First-principles data

According to transition-state theory with Eckart tunneling on ωB97M-V//ωB97X-D3(BJ), the gas-phase oxidative addition of H₂ to Ni(CO)₃ to form NiH₂(CO)₃ (remark: this method missed its lab check on rates; may be far slower at low pressure) has a common logarithm of the high-pressure limiting rate coefficient in cm³ molecule⁻¹ s⁻¹ at 100 °C of -33.9, a common logarithm of the high-pressure limiting rate coefficient in cm³ molecule⁻¹ s⁻¹ at 200 °C of -29.2, a common logarithm of the high-pressure limiting rate coefficient in cm³ molecule⁻¹ s⁻¹ at 300 °C of -26.1 and a common logarithm of the high-pressure limiting rate coefficient in cm³ molecule⁻¹ s⁻¹ at 400 °C of -23.9. At the transition-state theory with Eckart tunneling on r2SCAN-D4//ωB97X-D3(BJ) level, the gas-phase reaction Mo(cyclo[CH2CHCHCHCHCHCH])(CO)2 + Si(NH2)4 → MoH(cyclo[CH2CHCHCHCHCHCH])(NHSi(NH2)3)(CO)2 (second reactant: a molecular model of an amino group; surface modeled: silicon nitride) (remark: not checked against measurements) shows a common logarithm of the high-pressure limiting rate coefficient in cm³ molecule⁻¹ s⁻¹ at 100 °C of -16.2, a common logarithm of the high-pressure limiting rate coefficient in cm³ molecule⁻¹ s⁻¹ at 200 °C of -16.0, a common logarithm of the high-pressure limiting rate coefficient in cm³ molecule⁻¹ s⁻¹ at 300 °C of -15.9 and a common logarithm of the high-pressure limiting rate coefficient in cm³ molecule⁻¹ s⁻¹ at 400 °C of -15.7. At the transition-state theory with Eckart tunneling on ωB97M-V//ωB97X-D3(BJ) level, the gas-phase reaction HfI4 + Si(NH2)(OSiH3)3 → Hf(NHSi(OSiH3)3)I3 + HI (second reactant: a molecular model of an amino group on oxide; surface modeled: silicon oxynitride) (remark: not checked against measurements; the pair has a much lower bound form, so the molecule may stay on the site instead; another of the model's groups binds in the highest saddle, which may lie too low) shows a common logarithm of the high-pressure limiting rate coefficient in cm³ molecule⁻¹ s⁻¹ at 100 °C of -19.4, a common logarithm of the high-pressure limiting rate coefficient in cm³ molecule⁻¹ s⁻¹ at 200 °C of -18.9, a common logarithm of the high-pressure limiting rate coefficient in cm³ molecule⁻¹ s⁻¹ at 300 °C of -18.6 and a common logarithm of the high-pressure limiting rate coefficient in cm³ molecule⁻¹ s⁻¹ at 400 °C of -18.3. According to transition-state theory with Eckart tunneling on CCSD(T)//ωB97X-D3(BJ), the exchange reaction TiI₄(g) + Si₂H₆(g) → TiHI₃(g) + SiH₃SiH₂I(g) (remark: not checked against measurements; its basis overbinds saddles with such heavy atoms, so the barrier is probably too low) has a common logarithm of the high-pressure limiting rate coefficient in cm³ molecule⁻¹ s⁻¹ at 100 °C of -29.4, a common logarithm of the high-pressure limiting rate coefficient in cm³ molecule⁻¹ s⁻¹ at 200 °C of -26.3, a common logarithm of the high-pressure limiting rate coefficient in cm³ molecule⁻¹ s⁻¹ at 300 °C of -24.1 and a common logarithm of the high-pressure limiting rate coefficient in cm³ molecule⁻¹ s⁻¹ at 400 °C of -22.6. At the transition-state theory with Eckart tunneling on ωB97M-V//ωB97X-D3(BJ) level, the gas-phase reaction Si(CH3)3(OCH3) + cyclo[OSiH2OSiH2OSiH2OSiH2] → Si(CH3)3(OSiH2OSiH2OSiH2OSiH2OCH3) (second reactant: a molecular model of a siloxane ring of four Si; surface modeled: silica) (remark: not checked against measurements) shows a common logarithm of the high-pressure limiting rate coefficient in cm³ molecule⁻¹ s⁻¹ at 100 °C of -31.6, a common logarithm of the high-pressure limiting rate coefficient in cm³ molecule⁻¹ s⁻¹ at 200 °C of -28.6, a common logarithm of the high-pressure limiting rate coefficient in cm³ molecule⁻¹ s⁻¹ at 300 °C of -26.6 and a common logarithm of the high-pressure limiting rate coefficient in cm³ molecule⁻¹ s⁻¹ at 400 °C of -25.1. At the transition-state theory with Eckart tunneling on ωB97M-V//ωB97X-D3(BJ) level, the gas-phase abstraction TiF4 + H → TiF3 + HF (remark: not checked against measurements) shows a common logarithm of the high-pressure limiting rate coefficient in cm³ molecule⁻¹ s⁻¹ at 100 °C of -21.2, a common logarithm of the high-pressure limiting rate coefficient in cm³ molecule⁻¹ s⁻¹ at 200 °C of -18.8, a common logarithm of the high-pressure limiting rate coefficient in cm³ molecule⁻¹ s⁻¹ at 300 °C of -17.2 and a common logarithm of the high-pressure limiting rate coefficient in cm³ molecule⁻¹ s⁻¹ at 400 °C of -16.1. At the transition-state theory with Eckart tunneling on r2SCAN-D4//ωB97X-D3(BJ) level, the exchange reaction TiF₄(g) + AlH₃(g) → TiHF₃(g) + AlH₂F(g) (remark: not checked against measurements; in ωB97M-V at 300 °C it's limited by collisions, so only an upper bound; overstated, as the saddle lies below the reactants) shows a common logarithm of the high-pressure limiting rate coefficient in cm³ molecule⁻¹ s⁻¹ at 100 °C of -11.0, a common logarithm of the high-pressure limiting rate coefficient in cm³ molecule⁻¹ s⁻¹ at 200 °C of -10.3, a common logarithm of the high-pressure limiting rate coefficient in cm³ molecule⁻¹ s⁻¹ at 300 °C of -9.9 and a common logarithm of the high-pressure limiting rate coefficient in cm³ molecule⁻¹ s⁻¹ at 400 °C of -9.7. At the transition-state theory with Eckart tunneling on PBE0-D3(BJ)//ωB97X-D3(BJ) level, the gas-phase ligand exchange Ir(acac)(CO)2 + Si2H6 → IrH(CO)2 + CH3C(O)CHC(CH3)OSiH2SiH3 (acac: acetylacetonate) (remark: not checked against measurements) shows a common logarithm of the high-pressure limiting rate coefficient in cm³ molecule⁻¹ s⁻¹ at 100 °C of -29.0, a common logarithm of the high-pressure limiting rate coefficient in cm³ molecule⁻¹ s⁻¹ at 200 °C of -25.3, a common logarithm of the high-pressure limiting rate coefficient in cm³ molecule⁻¹ s⁻¹ at 300 °C of -23.4 and a common logarithm of the high-pressure limiting rate coefficient in cm³ molecule⁻¹ s⁻¹ at 400 °C of -22.1. According to transition-state theory with Eckart tunneling on ωB97M-V//ωB97X-D3(BJ), the gas-phase ligand exchange Pt(acac)2 + Zn(C2H5)2 → Pt(C2H5)(acac) + Zn(C2H5)(acac) (acac: acetylacetonate) (remark: not checked against measurements) has a common logarithm of the high-pressure limiting rate coefficient in cm³ molecule⁻¹ s⁻¹ at 100 °C of -26.3, a common logarithm of the high-pressure limiting rate coefficient in cm³ molecule⁻¹ s⁻¹ at 200 °C of -24.0, a common logarithm of the high-pressure limiting rate coefficient in cm³ molecule⁻¹ s⁻¹ at 300 °C of -22.5 and a common logarithm of the high-pressure limiting rate coefficient in cm³ molecule⁻¹ s⁻¹ at 400 °C of -21.5. At the transition-state theory with Eckart tunneling on r2SCAN-D4//ωB97X-D3(BJ) level, the exchange reaction CuCl(g) + AlH(CH₃)₂(g) → CuH(g) + Al(CH₃)₂Cl(g) (remark: not checked against measurements; in ωB97M-V at 300 °C it's limited by collisions, so only an upper bound; overstated, as the saddle lies below the reactants; the pair may be trapped as a complex) shows a common logarithm of the high-pressure limiting rate coefficient in cm³ molecule⁻¹ s⁻¹ at 100 °C of -9.4, a common logarithm of the high-pressure limiting rate coefficient in cm³ molecule⁻¹ s⁻¹ at 200 °C of -9.4, a common logarithm of the high-pressure limiting rate coefficient in cm³ molecule⁻¹ s⁻¹ at 300 °C of -9.3 and a common logarithm of the high-pressure limiting rate coefficient in cm³ molecule⁻¹ s⁻¹ at 400 °C of -9.3. At the transition-state theory with Eckart tunneling on CCSD(T)//ωB97X-D3(BJ) level, the gas-phase ligand exchange MoO2Br2 + AlH3 → MoH(O)2Br + AlH2Br (remark: not checked against measurements; in ωB97M-V at 300 °C it's limited by collisions, so only an upper bound; overstated, as the saddle lies below the reactants; its basis overbinds saddles with such heavy atoms, so the barrier is probably too low) shows a common logarithm of the high-pressure limiting rate coefficient in cm³ molecule⁻¹ s⁻¹ at 100 °C of -9.4, a common logarithm of the high-pressure limiting rate coefficient in cm³ molecule⁻¹ s⁻¹ at 200 °C of -9.3, a common logarithm of the high-pressure limiting rate coefficient in cm³ molecule⁻¹ s⁻¹ at 300 °C of -9.3 and a common logarithm of the high-pressure limiting rate coefficient in cm³ molecule⁻¹ s⁻¹ at 400 °C of -9.5. At the transition-state theory with Eckart tunneling on ωB97M-V//ωB97X-D3(BJ) level, the gas-phase conversion of the N,N'-dimethylacetamidinate complex Rh(Me-amd)(CO)₂ to RhH(Me-amd)(NH₂)(CO)₂ by oxidative addition of NH₃ (Me-amd: N,N'-dimethylacetamidinate) (remark: this method missed its lab check on rates; may be far slower at low pressure) shows a common logarithm of the high-pressure limiting rate coefficient in cm³ molecule⁻¹ s⁻¹ at 100 °C of -38.4, a common logarithm of the high-pressure limiting rate coefficient in cm³ molecule⁻¹ s⁻¹ at 200 °C of -33.2, a common logarithm of the high-pressure limiting rate coefficient in cm³ molecule⁻¹ s⁻¹ at 300 °C of -29.7 and a common logarithm of the high-pressure limiting rate coefficient in cm³ molecule⁻¹ s⁻¹ at 400 °C of -27.2. According to transition-state theory with Eckart tunneling on PW6B95-D3(BJ)//ωB97X-D3(BJ), the gas-phase proton-transfer reaction SiH₂Cl₂ + CH₃CH(CH₃)OH → SiHCl₂OCH(CH₃)₂ + H₂ (remark: the same calculation in ωB97M-V missed its lab check on rates) has a common logarithm of the high-pressure limiting rate coefficient in cm³ molecule⁻¹ s⁻¹ at 100 °C of -29.2, a common logarithm of the high-pressure limiting rate coefficient in cm³ molecule⁻¹ s⁻¹ at 200 °C of -26.4, a common logarithm of the high-pressure limiting rate coefficient in cm³ molecule⁻¹ s⁻¹ at 300 °C of -24.5 and a common logarithm of the high-pressure limiting rate coefficient in cm³ molecule⁻¹ s⁻¹ at 400 °C of -23.1. At the transition-state theory with Eckart tunneling on r2SCAN-D4//ωB97X-D3(BJ) level, the gas-phase silylation Pt(CH3)2(CO)2 + SiH4 → Pt(SiH3)(CH3)(CO)2 + CH4 (remark: not checked against measurements) shows a common logarithm of the high-pressure limiting rate coefficient in cm³ molecule⁻¹ s⁻¹ at 100 °C of -25.6, a common logarithm of the high-pressure limiting rate coefficient in cm³ molecule⁻¹ s⁻¹ at 200 °C of -23.1, a common logarithm of the high-pressure limiting rate coefficient in cm³ molecule⁻¹ s⁻¹ at 300 °C of -21.4 and a common logarithm of the high-pressure limiting rate coefficient in cm³ molecule⁻¹ s⁻¹ at 400 °C of -20.2. At the transition-state theory with Eckart tunneling on CCSD(T)//ωB97X-D3(BJ) level, the silyl-transfer reaction Sn(CH₃)₄ + SiH₄ → Sn(SiH₃)(CH₃)₃ + CH₄ in the gas phase (remark: not checked against measurements; its basis overbinds saddles with such heavy atoms, so the barrier is probably too low) shows a common logarithm of the high-pressure limiting rate coefficient in cm³ molecule⁻¹ s⁻¹ at 100 °C of -50.8, a common logarithm of the high-pressure limiting rate coefficient in cm³ molecule⁻¹ s⁻¹ at 200 °C of -42.7, a common logarithm of the high-pressure limiting rate coefficient in cm³ molecule⁻¹ s⁻¹ at 300 °C of -37.3 and a common logarithm of the high-pressure limiting rate coefficient in cm³ molecule⁻¹ s⁻¹ at 400 °C of -33.5. At the transition-state theory with Eckart tunneling on PBE0-D3(BJ)//ωB97X-D3(BJ) level, the gas-phase abstraction pathway from AlCl₃ + SiH₃ to AlCl₂ + SiH₃Cl shows a common logarithm of the high-pressure limiting rate coefficient in cm³ molecule⁻¹ s⁻¹ at 100 °C of -14.7, a common logarithm of the high-pressure limiting rate coefficient in cm³ molecule⁻¹ s⁻¹ at 200 °C of -14.4, a common logarithm of the high-pressure limiting rate coefficient in cm³ molecule⁻¹ s⁻¹ at 300 °C of -14.2 and a common logarithm of the high-pressure limiting rate coefficient in cm³ molecule⁻¹ s⁻¹ at 400 °C of -14.1. According to transition-state theory with Eckart tunneling on PW6B95-D3(BJ)//ωB97X-D3(BJ), the gas-phase reaction MoO2Br2 + cyclo[CH2SiH2CH2SiH2] → MoO2(CH2SiH2CH2SiH2Br)Br (second reactant: a molecular model of a carbosilane ring of two Si; surface modeled: a low-k organosilicate) (remark: not checked against measurements) has a common logarithm of the high-pressure limiting rate coefficient in cm³ molecule⁻¹ s⁻¹ at 100 °C of -31.4, a common logarithm of the high-pressure limiting rate coefficient in cm³ molecule⁻¹ s⁻¹ at 200 °C of -28.0, a common logarithm of the high-pressure limiting rate coefficient in cm³ molecule⁻¹ s⁻¹ at 300 °C of -25.8 and a common logarithm of the high-pressure limiting rate coefficient in cm³ molecule⁻¹ s⁻¹ at 400 °C of -24.2. At the transition-state theory with Eckart tunneling on r2SCAN-D4//ωB97X-D3(BJ) level, the gas-phase reaction RuCp2 + Si(OH)4 → Ru(OSi(OH)3)Cp + CpH (second reactant: a molecular model of a silanol, in a model with no Si-H; surface modeled: silica) (remark: not checked against measurements) shows a common logarithm of the high-pressure limiting rate coefficient in cm³ molecule⁻¹ s⁻¹ at 100 °C of -38.8, a common logarithm of the high-pressure limiting rate coefficient in cm³ molecule⁻¹ s⁻¹ at 200 °C of -32.5, a common logarithm of the high-pressure limiting rate coefficient in cm³ molecule⁻¹ s⁻¹ at 300 °C of -29.0 and a common logarithm of the high-pressure limiting rate coefficient in cm³ molecule⁻¹ s⁻¹ at 400 °C of -26.8. According to transition-state theory with Eckart tunneling on PBE0-D3(BJ)//ωB97X-D3(BJ), the gas-phase oxidative addition of H₂O to Pt(CH₃)₂ to form PtH(CH₃)₂(OH) (remark: the same calculation in ωB97M-V missed its lab check on rates; may be far slower at low pressure) has a common logarithm of the high-pressure limiting rate coefficient in cm³ molecule⁻¹ s⁻¹ at 100 °C of -23.2, a common logarithm of the high-pressure limiting rate coefficient in cm³ molecule⁻¹ s⁻¹ at 200 °C of -21.0, a common logarithm of the high-pressure limiting rate coefficient in cm³ molecule⁻¹ s⁻¹ at 300 °C of -19.5 and a common logarithm of the high-pressure limiting rate coefficient in cm³ molecule⁻¹ s⁻¹ at 400 °C of -18.5. According to transition-state theory with Eckart tunneling on ωB97M-V//ωB97X-D3(BJ), the gas-phase oxidative addition of H₂ to Ru(CH₂CHCH₂)₂ to form RuH₂(CH₂CHCH₂)₂ (remark: this method missed its lab check on rates; in ωB97M-V at 300 °C it's limited by collisions, so only an upper bound; overstated, as the saddle lies below the reactants; may be far slower at low pressure) has a common logarithm of the high-pressure limiting rate coefficient in cm³ molecule⁻¹ s⁻¹ at 100 °C of -8.8, a common logarithm of the high-pressure limiting rate coefficient in cm³ molecule⁻¹ s⁻¹ at 200 °C of -8.8, a common logarithm of the high-pressure limiting rate coefficient in cm³ molecule⁻¹ s⁻¹ at 300 °C of -8.7 and a common logarithm of the high-pressure limiting rate coefficient in cm³ molecule⁻¹ s⁻¹ at 400 °C of -8.7. At the transition-state theory with Eckart tunneling on ωB97M-V//ωB97X-D3(BJ) level, the exchange reaction MoOCl₄(g) + SiH₂Cl₂(g) → MoH(O)Cl₃(g) + SiHCl₃(g) (remark: not checked against measurements) shows a common logarithm of the high-pressure limiting rate coefficient in cm³ molecule⁻¹ s⁻¹ at 100 °C of -25.2, a common logarithm of the high-pressure limiting rate coefficient in cm³ molecule⁻¹ s⁻¹ at 200 °C of -23.1, a common logarithm of the high-pressure limiting rate coefficient in cm³ molecule⁻¹ s⁻¹ at 300 °C of -21.7 and a common logarithm of the high-pressure limiting rate coefficient in cm³ molecule⁻¹ s⁻¹ at 400 °C of -20.7. At the transition-state theory with Eckart tunneling on PW6B95-D3(BJ)//ωB97X-D3(BJ) level, the gas-phase abstraction pathway from WO₂Cl₂ + SiH₃ to WO₂Cl + SiH₃Cl (remark: not checked against measurements; overstated, as the saddle lies below the reactants; strong spin-orbit coupling is left out) shows a common logarithm of the high-pressure limiting rate coefficient in cm³ molecule⁻¹ s⁻¹ at 100 °C of -11.2, a common logarithm of the high-pressure limiting rate coefficient in cm³ molecule⁻¹ s⁻¹ at 200 °C of -11.6, a common logarithm of the high-pressure limiting rate coefficient in cm³ molecule⁻¹ s⁻¹ at 300 °C of -11.9 and a common logarithm of the high-pressure limiting rate coefficient in cm³ molecule⁻¹ s⁻¹ at 400 °C of -12.1. According to transition-state theory with Eckart tunneling on r2SCAN-D4//ωB97X-D3(BJ), the gas-phase abstraction pathway from TiI₄ + CH₃ to TiI₃ + CH₃I (remark: not checked against measurements) has a common logarithm of the high-pressure limiting rate coefficient in cm³ molecule⁻¹ s⁻¹ at 100 °C of -18.6, a common logarithm of the high-pressure limiting rate coefficient in cm³ molecule⁻¹ s⁻¹ at 200 °C of -17.3, a common logarithm of the high-pressure limiting rate coefficient in cm³ molecule⁻¹ s⁻¹ at 300 °C of -16.5 and a common logarithm of the high-pressure limiting rate coefficient in cm³ molecule⁻¹ s⁻¹ at 400 °C of -15.9. At the transition-state theory with Eckart tunneling on ωB97M-V//ωB97X-D3(BJ) level, the metathesis reaction Co(CH₂CHCH₂)(CO)₃(g) + SiH₃N(CH₃)₂(g) → Co(N(CH₃)₂)(CO)₃(g) + SiH₃CH₂CHCH₂(g) (remark: not checked against measurements; needs a change of spin, so may be far slower) shows a log10 of the high-pressure-limit rate constant (cm³ molecule⁻¹ s⁻¹) for the triplet pathway at 100 °C of -37.6, a log10 of the high-pressure-limit rate constant (cm³ molecule⁻¹ s⁻¹) for the triplet pathway at 200 °C of -32.7, a log10 of the high-pressure-limit rate constant (cm³ molecule⁻¹ s⁻¹) for the triplet pathway at 300 °C of -29.5 and a log10 of the high-pressure-limit rate constant (cm³ molecule⁻¹ s⁻¹) for the triplet pathway at 400 °C of -27.2.